Within DFT-r2SCAN, BiNbSe (space group C2/m) is found to have an energy of formation of -0.53 eV/atom.